First-principles data

PET-OMat-S (machine-learned potential) predicts that the (100) surface of orthorhombic NiGe (space group Pnma) (5.3 Å film) has an E_surf of 1.52 J m-2.
optB88-vdW gives the CoPd (110) surface (space group Pmmm) (8.5 Å slab) a magnetic moment per atom of 1.05 Bohr magnetons per atom.
PBE predicts that the Fe2PtNi9 (0001) surface (space group P-3m1) (18.6 Å slab) has an E_surf of 2.10 J m-2.
revPBE+D3(BJ) gives the wurtzite MgO (11-20) surface (5.0 Å slab) (remark: doubtful: it includes the strain energy of another functional's geometry) an E_surf of 1.96 J m-2. In the lab, MgO (phase not stated) shows a surface energy of 1.2 J/m² (single crystal, 77 K, approximate mean effective surface energy to initiate cleavage, pre-cracked and tested at -196 C, double-cantilever beam cleavage).